Formula  Case  Method  Remark  d(Ge–Si_surf) [Å]  Vertical distance above the highest heavy atom of the adsorbate-free surface [Å]
pristine C54 TiSi₂(001)  Ge atom (bonded to 2 Si of the surface) of reacted GeCl4 (split into Ge (on Si) and 4 × Cl (on Ti)), θ = 0.64 nm⁻²  r2SCAN+rVV10  the thin slab distorts; the surface is metastable, as it has a lower form; other products may be lower  2.48  2.1